{"formula": "K2 Ni1 O10 P2 W1", "sg": "P4_12_12, No. 92", "xc": "r2SCAN+U shifted to the HSE06 gap", "lowest photon energy with direct absorption coefficient α_dir ≥ 1 μm⁻¹ [eV]": 4.42, "calculated absorption onset energy minus bandgap [eV]": 0.06, "lowest photon energy with direct absorption coefficient α_dir ≥ 10 μm⁻¹ [eV]": 4.82, "direct-transition absorption coefficient α(589 nm) [per μm]": 0.00, "photovoltaic efficiency limit of a 0.5 μm film from direct optical transitions [%]": 0.0}
{"formula": "ordered RaTe0.25Se0.75", "sg": "Pmmm, No. 47", "xc": "r2SCAN+rVV10 shifted to the HSE06 gap", "lowest photon energy with direct absorption coefficient α_dir ≥ 1 μm⁻¹ [eV]": 2.91, "calculated absorption onset energy minus bandgap [eV]": 0.12, "lowest photon energy with direct absorption coefficient α_dir ≥ 10 μm⁻¹ [eV]": 3.31, "direct-transition absorption coefficient α(589 nm) [per μm]": 0.00, "photovoltaic efficiency limit of a 0.5 μm film from direct optical transitions [%]": 5.8}
{"formula": "Ag1 F4 Li1 Zn1", "sg": "Imma, No. 74", "xc": "r2SCAN shifted to the HSE06 gap", "lowest photon energy with direct absorption coefficient α_dir ≥ 1 μm⁻¹ [eV]": 4.48, "calculated absorption onset energy minus bandgap [eV]": 0.69, "lowest photon energy with direct absorption coefficient α_dir ≥ 10 μm⁻¹ [eV]": 7.03, "direct-transition absorption coefficient α(589 nm) [per μm]": 0.00, "photovoltaic efficiency limit of a 0.5 μm film from direct optical transitions [%]": 0.0}
{"formula": "TlCdBrCl2", "sg": "Cmcm", "xc": "r2SCAN+rVV10 shifted to the HSE06 gap", "lowest photon energy with direct absorption coefficient α_dir ≥ 1 μm⁻¹ [eV]": 4.03, "calculated absorption onset energy minus bandgap [eV]": 0.41, "lowest photon energy with direct absorption coefficient α_dir ≥ 10 μm⁻¹ [eV]": 4.21, "direct-transition absorption coefficient α(589 nm) [per μm]": 0.00, "photovoltaic efficiency limit of a 0.5 μm film from direct optical transitions [%]": 0.1}
{"formula": "Li1 O4 Si1 Y1", "sg": "P2_1/c, No. 14", "xc": "r2SCAN shifted to the HSE06 gap", "lowest photon energy with direct absorption coefficient α_dir ≥ 1 μm⁻¹ [eV]": 7.49, "calculated absorption onset energy minus bandgap [eV]": 0.51, "lowest photon energy with direct absorption coefficient α_dir ≥ 10 μm⁻¹ [eV]": 7.94, "direct-transition absorption coefficient α(589 nm) [per μm]": 0.00, "photovoltaic efficiency limit of a 0.5 μm film from direct optical transitions [%]": 0.0}
{"formula": "Bi1 Ca2 Cl8 K1", "sg": "P2/m, No. 10", "xc": "r2SCAN+rVV10 shifted to the HSE06 gap", "lowest photon energy with direct absorption coefficient α_dir ≥ 1 μm⁻¹ [eV]": 4.60, "calculated absorption onset energy minus bandgap [eV]": 0.00, "lowest photon energy with direct absorption coefficient α_dir ≥ 10 μm⁻¹ [eV]": 4.86, "direct-transition absorption coefficient α(589 nm) [per μm]": 0.00, "photovoltaic efficiency limit of a 0.5 μm film from direct optical transitions [%]": 0.0}
{"formula": "Ca2(C2O4)Cl2·2H2O", "sg": "C2/m", "xc": "r2SCAN shifted to the HSE06 gap", "lowest photon energy with direct absorption coefficient α_dir ≥ 1 μm⁻¹ [eV]": 5.40, "calculated absorption onset energy minus bandgap [eV]": 0.14, "lowest photon energy with direct absorption coefficient α_dir ≥ 10 μm⁻¹ [eV]": 6.26, "direct-transition absorption coefficient α(589 nm) [per μm]": 0.00, "photovoltaic efficiency limit of a 0.5 μm film from direct optical transitions [%]": 0.0}
{"formula": "Cu1 F6 V1", "sg": "I4/mmm, No. 139", "xc": "r2SCAN shifted to the HSE06 gap", "lowest photon energy with direct absorption coefficient α_dir ≥ 1 μm⁻¹ [eV]": 3.64, "calculated absorption onset energy minus bandgap [eV]": 0.18, "lowest photon energy with direct absorption coefficient α_dir ≥ 10 μm⁻¹ [eV]": 5.84, "direct-transition absorption coefficient α(589 nm) [per μm]": 0.00, "photovoltaic efficiency limit of a 0.5 μm film from direct optical transitions [%]": 0.7}
{"formula": "Cl9 Fr3 Sb2", "sg": "P-3m1, No. 164", "xc": "r2SCAN+rVV10 shifted to the HSE06 gap", "lowest photon energy with direct absorption coefficient α_dir ≥ 1 μm⁻¹ [eV]": 3.09, "calculated absorption onset energy minus bandgap [eV]": 0.14, "lowest photon energy with direct absorption coefficient α_dir ≥ 10 μm⁻¹ [eV]": 3.27, "direct-transition absorption coefficient α(589 nm) [per μm]": 0.00, "photovoltaic efficiency limit of a 0.5 μm film from direct optical transitions [%]": 3.5}
{"formula": "LiInGeO4", "sg": "Pnma", "xc": "r2SCAN shifted to the HSE06 gap", "lowest photon energy with direct absorption coefficient α_dir ≥ 1 μm⁻¹ [eV]": 4.50, "calculated absorption onset energy minus bandgap [eV]": 0.24, "lowest photon energy with direct absorption coefficient α_dir ≥ 10 μm⁻¹ [eV]": 5.32, "direct-transition absorption coefficient α(589 nm) [per μm]": 0.00, "photovoltaic efficiency limit of a 0.5 μm film from direct optical transitions [%]": 0.0}
{"formula": "Ho1 Li1 O8 W2", "sg": "P2/c, No. 13", "xc": "r2SCAN shifted to the HSE06 gap", "remark": "4f levels left out", "lowest photon energy with direct absorption coefficient α_dir ≥ 1 μm⁻¹ [eV]": 5.27, "calculated absorption onset energy minus bandgap [eV]": 0.17, "lowest photon energy with direct absorption coefficient α_dir ≥ 10 μm⁻¹ [eV]": 5.35, "direct-transition absorption coefficient α(589 nm) [per μm]": 0.00, "photovoltaic efficiency limit of a 0.5 μm film from direct optical transitions [%]": 0.0}
{"formula": "C5H8FNO2", "sg": "P2_12_12_1, No. 19", "xc": "r2SCAN+rVV10 shifted to the HSE06 gap", "lowest photon energy with direct absorption coefficient α_dir ≥ 1 μm⁻¹ [eV]": 7.09, "calculated absorption onset energy minus bandgap [eV]": 0.13, "lowest photon energy with direct absorption coefficient α_dir ≥ 10 μm⁻¹ [eV]": 7.75, "direct-transition absorption coefficient α(589 nm) [per μm]": 0.00, "photovoltaic efficiency limit of a 0.5 μm film from direct optical transitions [%]": 0.0}
{"formula": "Cl6 K2 Na1 Np1", "sg": "P2_1/c, No. 14", "xc": "r2SCAN+rVV10 shifted to the HSE06 gap", "lowest photon energy with direct absorption coefficient α_dir ≥ 1 μm⁻¹ [eV]": 4.99, "calculated absorption onset energy minus bandgap [eV]": 1.18, "lowest photon energy with direct absorption coefficient α_dir ≥ 10 μm⁻¹ [eV]": 5.09, "direct-transition absorption coefficient α(589 nm) [per μm]": 0.00, "photovoltaic efficiency limit of a 0.5 μm film from direct optical transitions [%]": 0.0}
{"formula": "Rb2NaNi2F7", "sg": "I4/mmm", "xc": "r2SCAN+U shifted to the HSE06 gap", "lowest photon energy with direct absorption coefficient α_dir ≥ 1 μm⁻¹ [eV]": 6.48, "calculated absorption onset energy minus bandgap [eV]": 0.19, "lowest photon energy with direct absorption coefficient α_dir ≥ 10 μm⁻¹ [eV]": 6.68, "direct-transition absorption coefficient α(589 nm) [per μm]": 0.00, "photovoltaic efficiency limit of a 0.5 μm film from direct optical transitions [%]": 0.0}
{"formula": "Cl6 Li1 Na1 Pb2", "sg": "R3, No. 146", "xc": "r2SCAN+rVV10 shifted to the HSE06 gap", "lowest photon energy with direct absorption coefficient α_dir ≥ 1 μm⁻¹ [eV]": 5.22, "calculated absorption onset energy minus bandgap [eV]": 0.31, "lowest photon energy with direct absorption coefficient α_dir ≥ 10 μm⁻¹ [eV]": 5.23, "direct-transition absorption coefficient α(589 nm) [per μm]": 0.00, "photovoltaic efficiency limit of a 0.5 μm film from direct optical transitions [%]": 0.0}
{"formula": "Al1 Br4 Tl1", "sg": "P2/c, No. 13", "xc": "r2SCAN shifted to the HSE06 gap + spin-orbit coupling", "lowest photon energy with direct absorption coefficient α_dir ≥ 1 μm⁻¹ [eV]": 4.64, "calculated absorption onset energy minus bandgap [eV]": 0.07, "lowest photon energy with direct absorption coefficient α_dir ≥ 10 μm⁻¹ [eV]": 4.86, "direct-transition absorption coefficient α(589 nm) [per μm]": 0.00, "photovoltaic efficiency limit of a 0.5 μm film from direct optical transitions [%]": 0.0}